Computed values

1. SiO2 on the polar faces of 4H-SiC (model 4), C atom (bonded to 1 C at 1.60 Å and 3 Si at 1.88 to 1.92 Å; 1.2 Å from the defect's centre; 1.3 Å into the 4H-SiC from the interface at the Si face (0001) of 4H-SiC) at a regular C-C bond with added H (charge -1; 0.5 Å into the 4H-SiC from the interface at the Si face (0001) of 4H-SiC) in a stack: HSE06 ΔSCF (remark: atoms' shifts narrowly missed their lab check; one small model of the interface; the named bond stays whole, and another breaks) XPS binding-energy shift of C 1s from the same atom's defect-free value -0.69 eV
2. bare cubic TaN(100), distorted, C atom (bonded to 3 H and Si; one of 3 alike) of intact adsorbed SiMe3(NMe2), coverage 0.65 per nm²: r2SCAN ΔSCF on r2SCAN+rVV10 geometries (remark: not checked against measurements; the thin slab distorts; the surface is metastable, as it has a lower form; the slab is probably too thin, so it may be 0.4 eV off; at best metastable, as a reacted form is lower; the hole is probably overscreened in this small cell) C 1s core-level shift vs. C bound to 3 H and Si in gas-phase DMATMS after adding the work function of the adsorbate-free surface -0.91 eV, C 1s final-state shift relative to C bonded to 3 H and Si in gas-phase DMATMS (vacuum-referenced by adding the adsorbate-free surface's work function) -2.31 eV
3. pristine RuAl(110), C atom (bonded to H, O and 2 C) of intact adsorbed iPrOH, at a coverage of 1.00/nm²: PBEsol ΔSCF on r2SCAN+rVV10 geometries (remark: not checked against measurements) core-level C 1s binding-energy shift (relative to C bonded to H, O and 2 C in gaseous iPrOH, after adding the adsorbate-free surface's work function) -0.75 eV
4. bare (0001)-oriented ruthenium surface, C atom (bonded to 3 H and Ga, and to Ru of the surface; one of 3 alike) of intact adsorbed GaMe3, at a coverage of 0.99/nm²: r2SCAN ΔSCF on r2SCAN+rVV10 geometries (remark: not checked against measurements; at best metastable, as a reacted form is lower) ΔBE(C 1s) vs. C bonded to 3 H and Ga in GaMe3(g) (adsorbate-free surface work function added) -1.12 eV, initial-state part of the C 1s shift (relative to C bonded to 3 H and Ga in gaseous GaMe3, after adding the adsorbate-free surface's work function) 1.75 eV, final-state (screening) part of the C 1s shift (relative to C bonded to 3 H and Ga in gaseous GaMe3, after adding the adsorbate-free surface's work function) -2.87 eV
5. amorphous SiO2 surface with OH at an areal density of 4.1 nm⁻², C atom (in C3H10N, which has no bond to the surface; bonded to 3 H and N; one of 3 alike) of reacted NMe3 (turned into C3H10N (with H from the slab, with no bond to the surface)), at a coverage of 0.69/nm²: r2SCAN ΔSCF on r2SCAN+rVV10 geometries (remark: not checked against measurements; one small patch, and a learned potential made the glass; the surface is metastable, as it has a lower form; other products may be lower) core-level C 1s binding-energy shift (relative to C bonded to 3 H and N in gaseous NMe3) 0.95 eV, initial-state part of the C 1s shift (relative to C bonded to 3 H and N in gaseous NMe3) 1.60 eV, final-state (screening) part of the C 1s shift (relative to C bonded to 3 H and N in gaseous NMe3) -0.65 eV
6. Si(100)-(2×1), with one OH and one H on each dimer, and every OH on the same side of the row, C atom (in a molecule with no bond to the surface; bonded to 3 H and C) of intact adsorbed EtOH, coverage 0.85 per nm²: PBEsol ΔSCF on r2SCAN+rVV10 geometries (remark: not checked against measurements) core-level C 1s binding-energy shift (relative to C bonded to 3 H and C in gaseous EtOH) -1.28 eV
7. bare AlN(10-10), C atom (in C4H12NSi; bonded to 3 H and N; one of 2 alike) of reacted SiMe3(NMe2) (split into C4H12NSi (on Al and N) and CH3 (on Al)), coverage 1.08 per nm²: r2SCAN ΔSCF on r2SCAN+rVV10 geometries (remark: not checked against measurements; other products may be lower) XPS chemical shift of C 1s with respect to C bonded to 3 H and one N in gaseous (dimethylamino)trimethylsilane -0.01 eV, initial-state term of the carbon 1s core-level shift (CLS), taking carbon bonded to 3 H and N in an isolated (CH₃)₃SiN(CH₃)₂ molecule as zero 1.39 eV, C 1s XPS shift, final-state part (ref. C bonded to 3 H and 1 N in SiMe3(NMe2) gas) -1.40 eV
8. bare amorphous InGaZnO4, C atom (bonded to 3 H and N; one of 2 alike) of intact adsorbed SiMe3(NMe2), coverage 0.86 per nm²: PBEsol ΔSCF on r2SCAN+rVV10 geometries (remark: not checked against measurements; one small patch, and a learned potential made the glass) XPS chemical shift of C 1s with respect to C bonded to 3 H and one N in gaseous (dimethylamino)trimethylsilane 0.26 eV
9. Si0.5Ge0.5(100)-(2×1), with one H on each dimer atom, C atom (in C2H5; bonded to 2 H and C, and to Si of the surface) of reacted ZnEt2 (split into C2H5Zn (on Ge) and C2H5 (on Si)), coverage 0.82 per nm²: PBEsol ΔSCF on r2SCAN+rVV10 geometries (remark: not checked against measurements; one random arrangement of the alloy; other products may be lower) core-level C 1s binding-energy shift (relative to C bonded to 2 H, C and Zn in gaseous ZnEt2) -0.60 eV
10. hydroxylated monoclinic HfO2(-111), with 2.3 terminal OH and 2.3 bridging OH per nm², C atom (in C4H10O3P; bonded to 3 H and C) of reacted BuPO3H2 (split into C4H10O3P (on Hf) and H (on O)), coverage 0.76 per nm²: HSE06 ΔSCF on r2SCAN+rVV10 geometries (remark: not checked against measurements; other products may be lower) core-level C 1s binding-energy shift (relative to C bonded to 3 H and C in gaseous BuPO3H2) -0.24 eV
11. 4H-carborundum, Cl substitutional on C next to H in an interstitial position, 4H polytype, charge +2, on the C site with 4 Si at 1.89 Å, atom: C with 4 Si at 1.83 to 1.90 Å, 3.2 Å from the defect: HSE06 ΔSCF on r2SCAN geometries (remark: such values missed their lab check) C 1s BE shift referenced to the same crystallographic site in the pristine host 1.02 eV, C 1s core-level binding energy shift relative to the average over C sites in the perfect crystal 0.99 eV
12. Mo(110)-(2×1) with 0.5 ML of O in threefold hollow sites, C atom (in C4H9S; bonded to 2 H and 2 C; one of 2 alike) of reacted BuSH (split into C4H9S (on Mo) and H (on Mo)), at a coverage of 0.89/nm²: RPBE ΔSCF on r2SCAN+rVV10 geometries (remark: not checked against measurements; other products may be lower; the hole is probably overscreened in this small cell) core-level C 1s binding-energy shift (relative to C bonded to 2 H and 2 C in gaseous BuSH, 1.52 and 1.53 Å from its heavy neighbours, after adding the adsorbate-free surface's work function) -0.98 eV
13. clean NiSi(010) (Pnma setting, b the shortest axis), C atom (in CH3Zn; bonded to 3 H and Zn, and to Ni of the surface) of reacted ZnMe2 (split into CH3Zn (on Ni and Si) and CH3 (on Si)), at a coverage of 0.89/nm²: RPBE ΔSCF on r2SCAN+rVV10 geometries (remark: not checked against measurements; the thin slab distorts; the surface is metastable, as it has a lower form; other products may be lower) core-level C 1s binding-energy shift (relative to C bonded to 3 H and Zn in gaseous ZnMe2, after adding the adsorbate-free surface's work function) -1.65 eV
14. bare Co(0001), C atom (in C2H5S; bonded to 2 H, C and S) of reacted EtSH (split into C2H5S (on Co) and H (on Co)), coverage 1.19 per nm²: RPBE ΔSCF on r2SCAN+rVV10 geometries (remark: not checked against measurements; other products may be lower) core-level C 1s binding-energy shift (relative to C bonded to 2 H, C and S in gaseous EtSH, after adding the adsorbate-free surface's work function) -1.85 eV
15. hydroxylated α-Al2O3(0001), with 15.3 bridging OH per nm², C atom (bonded to 3 F and C) of intact adsorbed CF3COOH, coverage 0.73 per nm²: PBEsol ΔSCF on r2SCAN+rVV10 geometries (remark: not checked against measurements; partly dissociated, with a bond stretched by over 18%) C 1s core-electron binding energy shift (ΔCEBE) relative to C bound to 3 F and C in an isolated CF3COOH molecule -2.25 eV
16. NH2- and NH-covered beta-phase Si3N4(0001) (6.0 and 6.0 per nm², respectively), C atom (in C8H11O2Si; bonded to 2 C and Si) of the adsorbed product of the step N-H* + SiPh(OMe)3 → N-SiPh(OMe)2* + MeOH, at a coverage of 0.67/nm²: HSE06 ΔSCF on r2SCAN+rVV10 geometries (remark: not checked against measurements; the product may have lower forms) core-level C 1s binding-energy shift (relative to C bonded to 2 C and Si in gaseous SiPh(OMe)3) -1.13 eV
17. pristine NiAl(110), C atom (in C4H10Ga; bonded to 3 H and C; one of 2 alike) of reacted GaEt3 (split into C4H10Ga (on Al and Ni) and C2H5 (on Al and Ni)), at a coverage of 1.08/nm²: PBEsol ΔSCF on r2SCAN+rVV10 geometries (remark: not checked against measurements; other products may be lower) binding-energy shift of the C 1s photoemission line, vacuum-referenced by adding the adsorbate-free surface's work function, relative to C attached to 3 H and one C in gas-phase GaEt3 -0.97 eV
18. hydroxylated wurtzite ZnO(0001) surface with 5.6 OH per nm² in bridge sites, C atom (bonded to 2 O and C, and to O of the surface) of intact adsorbed acetic acid, at a coverage of 0.92/nm²: r2SCAN ΔSCF on r2SCAN+rVV10 geometries (remark: not checked against measurements; the slab has an unscreened polarization field; at best metastable, as a reacted form is lower; a bond of the surface opens) C 1s core-electron binding energy shift (ΔCEBE) relative to C bound to 2 O and C in an isolated AcOH molecule -3.28 eV, initial-state contribution to the C 1s core-level shift relative to C bonded to 2 O and C in gas-phase AcOH -1.17 eV, relaxation contribution to the C 1s chemical shift, referenced to carbon bonded to 2 O and one C in the free AcOH molecule -2.11 eV
19. bare (110)-oriented tungsten surface, C atom (bonded to H and 2 C, and to 2 W of the surface; C-C 1.48 to 1.52 Å, C-surface W 2.29 to 2.49 Å) of intact adsorbed RuCp2, at a coverage of 0.88/nm²: r2SCAN ΔSCF on r2SCAN+rVV10 geometries (remark: not checked against measurements; partly dissociated, with a bond stretched by over 18%) C 1s core-electron binding energy shift (ΔCEBE) from C attached to H, 2 C and Ru in an isolated RuCp2 molecule after adding the work function of the surface without adsorbate -0.30 eV, initial-state part of the C 1s shift (relative to C bonded to H, 2 C and Ru in gaseous RuCp2, after adding the adsorbate-free surface's work function) 2.43 eV, final-state (screening) part of the C 1s shift (relative to C bonded to H, 2 C and Ru in gaseous RuCp2, after adding the adsorbate-free surface's work function) -2.73 eV
20. hydroxylated (-111) surface of monoclinic ZrO2 with 4.5 bridging OH groups per nm², C atom (bonded to 3 H and N; one of 4 alike) of intact adsorbed SiMe2(NMe2)2, at a coverage of 0.75/nm²: HSE06 ΔSCF on r2SCAN+rVV10 geometries (remark: not checked against measurements; a bond of the surface opens) C 1s CLS (ref.: C bonded to 3 H and 1 N in BDMADMS gas) -0.55 eV
21. carbon (C) [Fd-3m, no. 227], substitutional Ru, charge 0, atom: C with 3 C at 1.51 Å and 1 Ru at 1.81 Å, 1.8 Å from the defect: HSE06 ΔSCF on r2SCAN geometries (remark: such values missed their lab check) C 1s core-level shift (CLS) referenced to the ideal bulk crystal -1.31 eV